When Os diffusion via vacancies in niobium mononitride (space group P-6m2) (on N's site, paired with a vacancy of N) is calculated with r²SCAN, the Bader charge of Os (at the transition state) is -1.38 e, the magnetic moment of Os (at the transition state) is 0.04 μB, the relaxation volume (at the transition state) is 19.0 Å³, the shortest Os-N distance (at the transition state) is 2.29 Å and the shortest Os-Nb distance (at the transition state) is 2.31 Å.
When the reaction SiF2N(CH3)2* → N(CH3)2* + SiF2* on Co/Si-terminated CoSi2(110) is calculated with optB88-vdW//rev-vdW-DF2 (remark: not checked against measurements), the reaction energy (each species adsorbed separately) is 0.19 eV.
We ran PBEsol on the band of the Ru-O stretch of O bonded to three Ru and Ti (the higher in wavenumber of 2 such; one mode per cell) at the reacting site after the step Ti(NMe2)4 → Ti(NMe2)3* + NMe2* on O/Ru(0001) at θ = 1/4 ML, hcp hollow sites, (2×2) (1.0 nm² cell) (remark: such values missed their lab check in r2SCAN+rVV10; the product may have lower forms) and found that its harmonic wavenumber is 468 cm-1.
We ran r²SCAN on strontium fluoride (space group Fm-3m) (fluorite-type structure, in shear on (001) along [110], other stresses relaxed) (remark: on a k-mesh that may miss the band edges) and found that its calculated band gap (at 0% shear strain) is 7.60 eV, its calculated band gap (at 1.4% shear strain) is 7.60 eV, its calculated band gap (at 3.5% shear strain) is 7.60 eV, its calculated band gap (at 7% shear strain) is 7.59 eV, its calculated band gap (at 10.5% shear strain) is 7.57 eV and its calculated band gap (at 14% shear strain) is 7.55 eV.
We ran HSE06 ΔSCF on a Si atom (bonded to 1 H at 1.49 Å, 2 O at 1.63 Å and 1 Si at 2.44 Å; bonded to the added H; 0.5 Å into the amorphous SiO2 from the Si/SiO2 interface at the channel's upper face) at interstitial H (charge 0; spin moment 1 μB; 1.4 Å into the amorphous SiO2 from the Si/SiO2 interface at the channel's upper face) in a stack of HfO2/SiO2 on Si(001) (remark: atoms' shifts narrowly missed their lab check; one small model of the interface; the mean of any spin-split line; the frozen core made Si's shifts 12% too large in test molecules) and found that its core-level Si 2p binding-energy shift (relative to the same atom without the defect) is 0.14 eV.
When an O atom (bonded to 2 Ga and 1 Zn at 1.83 to 1.93 Å) in amorphous gallium zinc oxide with an atomic Ga:Zn ratio of 1:1 (defect-free, quenched sample 5) is calculated with r²SCAN (remark: such values missed their lab check; a learned potential made the glass), the quadrupole coupling C_Q of ¹⁷O is 5.52 MHz and the field-gradient asymmetry η is 0.34.
When the gas-phase insertion TaH3Cp2 + SiCl2 → TaH2(SiHCl2)Cp2 is calculated with ωB97M-V//ωB97X-D3(BJ) (remark: this method missed its lab check on transition metals' reaction enthalpies), the reaction enthalpy at 298 K is -213.9 kJ/mol, the Gibbs energy of reaction at 100 °C and 1 bar is -145.5 kJ/mol, the Gibbs energy of reaction at 200 °C and 1 bar is -126.8 kJ/mol, the Gibbs energy of reaction at 300 °C and 1 bar is -108.2 kJ/mol and the Gibbs energy of reaction at 400 °C and 1 bar is -89.8 kJ/mol.
We ran r²SCAN on HSE06 geometries on a nearest-neighbor Al(Ge)–N(O) pair in alpha-quartz germanium oxide (space group P3_121) (charge +1, spin 1/2, about C1 symmetry, nucleus: Al with 3 O at 1.68 to 1.89 Å and 1 N at 1.94 Å, part of the defect, 1.94 Å from the atom with the most spin) and found that its quadrupole coupling eQVzz/h of ²⁷Al is -18.0 MHz and its net spin on the atom (in its Voronoi cell) is -0.002 electrons.
We ran RPBE ΔSCF on r²SCAN+rVV10 geometries on a Cl atom (bonded to Si, and to Ir of the surface) of intact adsorbed SiH3Cl on Ir(111)-(2×2)-O (θ = 1/4, fcc sites) (coverage 0.98 per nm²) (remark: not checked against measurements; at best metastable, as a reacted form is lower) and found that its core-level Cl 2p3/2 binding-energy shift (relative to Cl bonded to Si in gaseous SiH3Cl, after adding the adsorbate-free surface's work function) is -1.10 eV.
When a Si dangling bond (backed by two Si and one O) near the interface of HfO2 on Si(001) (0.4 Å into the Si from interface 1, the upper (001) face of Si against HfO2, total charge 0, reaction: Si-H + H′2 → Si-H′ + HH′) is calculated with r²SCAN+rVV10 (remark: one path at one site in one model; the same calculation in HSE06 missed its lab check), the forward barrier is 2.05 eV.
We ran LAK on r²SCAN geometries on a Zn atom (bonded to 4 O; 2.88 Å from the defect) at an O vacancy holding two H (charge +2; as one H on metal and a hydroxyl; the missing O was bonded to 2 In and 2 Zn; nearest metals Zn at 1.9 Å, Zn at 1.9 Å, In at 2.6 Å, In at 2.9 Å and Zn at 3.3 Å) in amorphous indium zinc oxide with an atomic In:Zn ratio of 1:5 (remark: such values missed their lab check; a learned potential made the glass) and found that its quadrupole coupling C_Q of ⁶⁷Zn is 24.0 MHz.
We ran LAK with a full core hole on r²SCAN geometries on an O atom (neighbours Ga at 1.86 Å (which has 4 O), Ga at 1.91 Å (4 O), Ga at 2.03 Å (4 O); 1.69 Å from the defect) at an O vacancy (charge +2; the missing O was bonded to 3 Ga; nearest metals Ga at 2.2 Å, Ga at 2.3 Å, Ga at 2.3 Å, Ga at 3.4 Å and In at 3.4 Å) in amorphous indium gallium oxide with an atomic In:Ga ratio of 1:5 (1 eV broadening, energy scale calibrated to ZnO's measured peak) (remark: such values missed their lab check; a learned potential made the glass) and found that its onset of the O K-edge absorption (where the cross-section reaches 0.25 Mb) is 532.68 eV, its centroid of the O K-edge absorption (over 528 to 548 eV) is 538.53 eV, its peak energy of the O K-edge absorption (1st of 2 peaks) is 533.8 eV and its peak energy of the O K-edge absorption (2nd of 2 peaks) is 545.3 eV.
When a nearest-neighbor Hf(In)–v(O) pair in bixbyite indium sesquioxide (space group Ia-3) (on the In site with 6 O neighbours at a mean 2.19 Å, net spin 1 μB at charge +2 and 0 μB at charge +1) is calculated with HSE06 (remark: the pair isn't bound at some charges; the host also self-traps holes; from an extrapolated curve; such barriers missed their lab check, and real ones can be far lower), the Marcus capture barrier (hole capture at charge +1) is 1.06 eV.
When the reaction Rh(Cp)* + H* → Rh* + CpH* on Rh(100) is calculated with rev-vdW-DF2 (remark: this method puts whole depositions too far uphill), the reaction energy (each species adsorbed separately) is 0.30 eV.
When the metathesis reaction CoCl2 + SiH2I2 → CoClI + SiH2ClI in the gas phase is calculated with transition-state theory with Eckart tunneling on CCSD(T)//ωB97X-D3(BJ) (remark: not checked against measurements; its basis overbinds saddles with such heavy atoms, so the barrier is probably too low), the log10 of the rate constant in cm³ molecule⁻¹ s⁻¹ (100 °C, high-pressure limit) is -15.7, the log10 of the rate constant in cm³ molecule⁻¹ s⁻¹ (200 °C, high-pressure limit) is -15.3, the log10 of the rate constant in cm³ molecule⁻¹ s⁻¹ (300 °C, high-pressure limit) is -15.1 and the log10 of the rate constant in cm³ molecule⁻¹ s⁻¹ (400 °C, high-pressure limit) is -14.9.
When a nearest-neighbor Ga(Si)–Cu(i) pair in quartz (silicon dioxide) (space group P3_221) (charge -1, spin 1/2, about C1 symmetry, nucleus: O with 1 Si at 1.60 Å, 1 Ga at 1.85 Å and 1 Cu at 1.96 Å, 1.96 Å from the atom with the most spin) is calculated with r²SCAN on HSE06 geometries (remark: this charge is never the stable one), the net spin on the atom (in its Voronoi cell) is 0.030 electrons.
We ran PBEsol ΔSCF on r²SCAN+rVV10 geometries on a surface Zn atom (bonded to 3 O, and to Cl of the adsorbate; level with the adsorbate-free surface's top heavy atom; Zn-O 1.94 to 2.08 Å, Zn-adsorbate Cl 2.29 Å) beside reacted HCl (split into Cl (on Zn) and H (on O)) on bare wurtzite ZnO(10-10) (coverage 0.75 per nm²) (remark: its lab check passed, but had no case like this; other products may be lower) and found that its core-level Zn 2p3/2 binding-energy shift (relative to the substrate's own line) is 0.84 eV.
We ran rev-vdW-DF2 on N2 dissociation (N2* → 2 N*) on Mo(321) with 12.6 preadsorbed NH per nm² (1.11 nm² cell) (remark: this method missed its lab check on clean surfaces' barriers; the barrier may be too high, as the path starts above the reactants' lowest state; the layer rearranges into a higher form than its reference, and a lower one may exist) and found that its activation barrier from the adsorbed reactant is 0.89 eV, its reverse activation barrier from the separately adsorbed products is 2.81 eV and its energy of the transition state less that on the clean surface, both relative to the gas is 1.89 eV.
When an O atom (bonded to 2 In and 2 Zn at 1.96 to 2.22 Å) in amorphous InGaZnO_x (In/Ga/Zn molar ratio 1/2/1) (defect-free, quenched sample 7) is calculated with HSE06 on r²SCAN geometries (remark: such values missed their lab check; a learned potential made the glass), the quadrupole coupling C_Q of ¹⁷O is -1.98 MHz.
We ran B2GP-PLYP-D3(BJ)//ωB97X-D3(BJ) on the gas-phase dissociative electron attachment e⁻ + Ti(SiH3)(NMe2)3 → Ti(SiH3)(NMe2)2⁻ + NMe2 (remark: not checked against measurements) and found that its thermochemical threshold energy at 0 K is 3.21 eV.
When the fourth transition state in the aqueous cleavage of the Si-O bond of SiF3-OH by water (helped by H3PO4) (3 further explicit waters, etchant at 1 mol/L, associative path; at this point: Si-O breaks) is calculated with ωB97M-V/SMD//B3LYP-D4, the Si-O Wiberg bond order (bond to the leaving group) is 0.25, the intrinsic atomic orbital charge on the central Si is 2.06 e and the intrinsic atomic orbital charge on the leaving O is -0.69 e.
We ran r²SCAN molecular dynamics on a primary P recoil in indium(III) phosphide (space group F-43m) (bonded to 4 In, 144-atom cell at 0 K, kicked about 3° off [110], 33° from pointing at a bonded neighbour, on a line that passes 0.2 Å from the P atom 4.2 Å ahead, one trajectory after a recoil of 17.2 eV) and found that its kinetic energy of the struck atom (at 4.38 fs) is 16.06 eV, its kinetic energy of the struck atom (at 5.5 fs) is 15.35 eV, its kinetic energy of the struck atom (at 7.84 fs) is 13.36 eV, its kinetic energy of the struck atom (at 11.73 fs) is 9.72 eV, its kinetic energy of the struck atom (at 17.72 fs) is 9.38 eV and its kinetic energy of the struck atom (at 26.26 fs) is 9.86 eV.
We ran r²SCAN on HSE06 geometries on a nearest-neighbor Sc(Hf)–Si(Hf) pair in ferroelectric orthorhombic hafnium dioxide (charge 0, spin 1/2, about C1 symmetry, nucleus: Hf with 7 O at 2.03 to 2.29 Å, 4.77 Å from the atom with the most spin) (remark: a lower, rearranged state exists; the electron may be partly the host's own; the isotropic part lacks core polarization) and found that its isotropic ¹⁷⁷Hf hyperfine coupling a is 2.11 MHz and its axial ¹⁷⁷Hf hyperfine coupling b (A∥ = a + 2b) is 0.38 MHz.
We ran r²SCAN+rVV10 on the etch reaction LiF(s) + en(g) → LiF(en)(g) (en = ethylenediamine) of LiF(s) (space group Fm-3m) and found that its overall reaction energy per atom removed is 1.62 eV.
When a nearest-neighbor C(Al)–Si(Al) pair in α-aluminium oxide (charge -1, spin 1/2, about C1 symmetry, nucleus: O with 1 C at 1.43 Å and 3 Al at 1.92 to 2.07 Å, 1.43 Å from the atom with the most spin) is calculated with DD-PBE0 on HSE06 geometries, the isotropic ¹⁷O hyperfine coupling a is -18.1 MHz, the axial ¹⁷O hyperfine coupling b (A∥ = a + 2b) is -11.2 MHz, the quadrupole coupling eQVzz/h of ¹⁷O is -7.96 MHz and the net spin on the atom (in its Voronoi cell) is 0.055 electrons.
When an O atom (neighbours Zn at 1.98 Å (which has 4 O), Zn at 1.98 Å (4 O), In at 2.07 Å (5 O), Zn at 2.14 Å (5 O)) in amorphous In-Zn oxide (In:Zn = 1:3) (defect-free, quenched sample 4, 1 eV broadening, energy scale calibrated to ZnO's measured peak) is calculated with LAK with a full core hole on r²SCAN geometries (remark: not checked against measurements; a learned potential made the glass), the peak cross-section of the O K-edge absorption (1st of 2 peaks) is 0.97 Mb and the peak cross-section of the O K-edge absorption (2nd of 2 peaks) is 0.81 Mb.
When a nearest-neighbor Al(Si)–v(N) pair in β-silicon nitride (on the N site with 3 Si neighbours at a mean 1.73 Å, net spin 0 μB at charge +2 and 1 μB at charge +1) is calculated with r²SCAN (remark: a lower electronic state was found; one charge is never the lowest (negative U); the carrier changes its orbital on the way; from an extrapolated curve; such barriers missed their lab check, and real ones can be far lower), the classical capture barrier from the configuration-coordinate curves (electron capture at charge +2) is 0.60 eV.
We ran PBEsol with a finer k-mesh on r²SCAN+rVV10 geometries on a shorted capacitor of polar (Pca21) ZrO2 (001) between Hf(0001) electrodes (8 cation planes thick, hcp Hf strained to fit the film, abrupt single-domain model, polarization counted from cubic fluorite) (remark: the same calculation in HSE06 missed its lab check) and found that its electron barrier (interface that the polarization points away from) is 0.58 eV, its electron barrier (interface that the polarization points toward) is 0.42 eV, its hole barrier (interface that the polarization points away from) is 3.25 eV and its hole barrier (interface that the polarization points toward) is 3.40 eV.
We ran r²SCAN+rVV10//rev-vdW-DF2 on the AlCl3I* → AlCl3* + I* step on the (101) face of Al/Cu-terminated θ-CuAl2 (remark: this method puts whole depositions too far uphill) and found that its reaction energy (each species adsorbed separately) is -0.91 eV.
We ran r²SCAN on a nearest-neighbor F(N)–In(Ga) pair in gallium(III) nitride (charge 0) and found that its Bader charge of Ga (one atom 2.1 Å from the defect's centre) is 1.34 e, its Bader charge of Ga (one atom 2.2 Å from the defect's centre) is 1.60 e, its Bader charge of Ga (one atom 2.3 Å from the defect's centre) is 1.65 e, its Bader charge of N (one atom 3.0 Å from the defect's centre) is -1.59 e, its Bader charge of N (one atom 3.1 Å from the defect's centre) is -1.61 e and its Bader charge of N (mean over 4 atoms 3.2 Å from the defect's centre) is -1.61 e.
We ran r²SCAN ΔSCF on a Ga atom (neighbours O at 1.81, 1.85, 1.87 and 1.88 Å; nearest metal Zn at 2.88 Å) in amorphous InGaZnO_x (In/Ga/Zn molar ratio 2/1/3) (defect-free, quenched sample 4) (remark: not checked against measurements; a learned potential made the glass) and found that its core-level Ga 2p binding-energy shift (relative to its element's mean in the defect-free film) is -0.22 eV.
We ran r²SCAN on Cl diffusion along the coincidence interface of Rh(111) with TiN(001) (matched at 16:11 surface cells, rotated by 4.3°, TiN strained by 2.4% and -0.8%) (remark: this method missed its lab check; an idealized interface) and found that its energy of the substitutional Cl above the most stable state of Cl there is 0.00 eV and its energy of the pair of substitutional Cl and a vacancy on Rh sites above the most stable state of Cl there is 0.02 eV.